{"formula": "GaY₂SiI₂", "sg": "P3m1, no. 156", "xc": "DFT (r2SCAN)", "energy width of the hyperbolic regime [eV]": 0.43, "metric chroma (C*)": 9, "L* colour parameter": 63, "colour coordinate a*": -6, "b*": -7, "minimum plasma energy over polarizations [eV]": 0.30}
{"formula": "ZnIn22SnO32", "sg": "R3m", "xc": "r2SCAN+rVV10", "energy width of the hyperbolic regime [eV]": 0.00, "metric chroma (C*)": 14, "L* colour parameter": 34, "colour coordinate a*": 13, "b*": 5, "minimum plasma energy over polarizations [eV]": 2.10}
{"formula": "Au₇Cs₃", "sg": "Cmmm, no. 65", "xc": "DFT (r2SCAN)", "energy width of the hyperbolic regime [eV]": 0.11, "metric chroma (C*)": 7, "L* colour parameter": 66, "colour coordinate a*": 0.00, "b*": -7, "minimum plasma energy over polarizations [eV]": 2.20}
{"formula": "Hf₄CN₃", "sg": "R-3m, no. 166", "xc": "DFT (r2SCAN)", "energy width of the hyperbolic regime [eV]": 0.00, "metric chroma (C*)": 46, "L* colour parameter": 92, "colour coordinate a*": -7, "b*": 45, "minimum plasma energy over polarizations [eV]": 6.33}
{"formula": "W₃Nb₂Ti₂Si₄N₁₃", "sg": "P3m1, no. 156", "xc": "DFT (r2SCAN)", "energy width of the hyperbolic regime [eV]": 0.24, "metric chroma (C*)": 20, "L* colour parameter": 49, "colour coordinate a*": 17, "b*": -9, "minimum plasma energy over polarizations [eV]": 0.00}
{"formula": "NdPrTe₂", "sg": "P4/mmm, no. 123", "xc": "r2SCAN+rVV10", "energy width of the hyperbolic regime [eV]": 0.00, "metric chroma (C*)": 26, "L* colour parameter": 49, "colour coordinate a*": 25, "b*": 9, "minimum plasma energy over polarizations [eV]": 5.78}
{"formula": "Sc₂AsTe", "sg": "P6₃/mmc, no. 194", "xc": "r2SCAN+rVV10", "energy width of the hyperbolic regime [eV]": 0.47, "metric chroma (C*)": 3, "L* colour parameter": 65, "colour coordinate a*": 3, "b*": 0.0, "minimum plasma energy over polarizations [eV]": 1.19}
{"formula": "Bi₉Te", "sg": "R3m, no. 160", "xc": "r2SCAN+rVV10", "energy width of the hyperbolic regime [eV]": 0.00, "metric chroma (C*)": 1, "L* colour parameter": 94, "colour coordinate a*": 0.00, "b*": 1, "minimum plasma energy over polarizations [eV]": 3.47}
{"formula": "Ta₂C", "sg": "Pnnm, no. 58", "xc": "DFT (r2SCAN)", "energy width of the hyperbolic regime [eV]": 0.00, "metric chroma (C*)": 2, "L* colour parameter": 75, "colour coordinate a*": 2, "b*": 1, "minimum plasma energy over polarizations [eV]": 3.22}
{"formula": "La₂Ba₃Ge₂S₄", "sg": "R-3m, no. 166", "xc": "r2SCAN+rVV10", "energy width of the hyperbolic regime [eV]": 0.00, "metric chroma (C*)": 11, "L* colour parameter": 55, "colour coordinate a*": 9, "b*": 6, "minimum plasma energy over polarizations [eV]": 0.29}
{"formula": "Zr8C3N4", "sg": "C2/m", "xc": "DFT (r2SCAN)", "energy width of the hyperbolic regime [eV]": 0.00, "metric chroma (C*)": 14, "L* colour parameter": 76, "colour coordinate a*": 0.00, "b*": 14, "minimum plasma energy over polarizations [eV]": 3.43}
{"formula": "Au₃AgK₃", "sg": "Cmcm, no. 63", "xc": "DFT (r2SCAN)", "energy width of the hyperbolic regime [eV]": 0.48, "metric chroma (C*)": 3, "L* colour parameter": 69, "colour coordinate a*": 2, "b*": -1, "minimum plasma energy over polarizations [eV]": 2.40}
{"formula": "Hf₁₂AlMg₃C₄N₁₂", "sg": "Im-3m, no. 229", "xc": "DFT (r2SCAN)", "energy width of the hyperbolic regime [eV]": 0.00, "metric chroma (C*)": 30, "L* colour parameter": 47, "colour coordinate a*": 29, "b*": 3, "minimum plasma energy over polarizations [eV]": 5.04}
{"formula": "antiperovskite AlTi₃N", "xc": "DFT (r2SCAN)", "energy width of the hyperbolic regime [eV]": 0.00, "metric chroma (C*)": 6, "L* colour parameter": 78, "colour coordinate a*": -6, "b*": 1, "minimum plasma energy over polarizations [eV]": 2.14}
{"formula": "ZrAsSe", "sg": "Immm", "xc": "DFT (r2SCAN)", "energy width of the hyperbolic regime [eV]": 0.31, "metric chroma (C*)": 2, "L* colour parameter": 72, "colour coordinate a*": 0.00, "b*": 2, "solar absorption efficiency of a flat surface [%]": 54}
{"formula": "Nd₃GeS₂", "sg": "Immm, no. 71", "xc": "DFT (r2SCAN)", "energy width of the hyperbolic regime [eV]": 0.00, "metric chroma (C*)": 2, "L* colour parameter": 63, "colour coordinate a*": 2, "b*": 0.0, "minimum plasma energy over polarizations [eV]": 3.74}
{"formula": "Sc₃GeSe₂", "sg": "Immm, no. 71", "xc": "DFT (r2SCAN)", "energy width of the hyperbolic regime [eV]": 0.00, "metric chroma (C*)": 1, "L* colour parameter": 68, "colour coordinate a*": 1, "b*": 0.0, "minimum plasma energy over polarizations [eV]": 3.79}
{"formula": "Pt2Si", "sg": "P-62m", "xc": "DFT (r2SCAN)", "energy width of the hyperbolic regime [eV]": 0.11, "metric chroma (C*)": 4, "L* colour parameter": 81, "colour coordinate a*": -2, "b*": 3, "minimum plasma energy over polarizations [eV]": 3.66}
{"formula": "MgAuGa", "sg": "P4/nmm", "xc": "DFT (r2SCAN)", "energy width of the hyperbolic regime [eV]": 0.00, "metric chroma (C*)": 9, "L* colour parameter": 81, "colour coordinate a*": 7, "b*": -5, "minimum plasma energy over polarizations [eV]": 6.06}
{"formula": "Li5SiSb4", "sg": "C2/m", "xc": "DFT (r2SCAN)", "energy width of the hyperbolic regime [eV]": 1.51, "metric chroma (C*)": 3, "L* colour parameter": 82, "colour coordinate a*": -2, "b*": 2, "minimum plasma energy over polarizations [eV]": 2.86}
{"formula": "Na2Zn9Al8", "sg": "R-3m", "xc": "DFT (r2SCAN)", "energy width of the hyperbolic regime [eV]": 0.00, "metric chroma (C*)": 0.0, "L* colour parameter": 91, "colour coordinate a*": 0.00, "b*": 0.0, "minimum plasma energy over polarizations [eV]": 4.63}
{"formula": "Th₃CaP₃", "sg": "Pm-3m, no. 221", "xc": "DFT (r2SCAN)", "energy width of the hyperbolic regime [eV]": 0.00, "metric chroma (C*)": 6, "L* colour parameter": 66, "colour coordinate a*": -3, "b*": 5, "minimum plasma energy over polarizations [eV]": 3.57}
{"formula": "TiRu7O16", "sg": "Immm", "xc": "DFT (r2SCAN)", "energy width of the hyperbolic regime [eV]": 0.00, "metric chroma (C*)": 12, "L* colour parameter": 62, "colour coordinate a*": 10, "b*": 7, "minimum plasma energy over polarizations [eV]": 1.86}
{"formula": "Ca2Y6SbSe7", "sg": "Fm-3m", "xc": "DFT (r2SCAN)", "energy width of the hyperbolic regime [eV]": 0.00, "metric chroma (C*)": 28, "L* colour parameter": 42, "colour coordinate a*": 28, "b*": -6, "minimum plasma energy over polarizations [eV]": 3.34}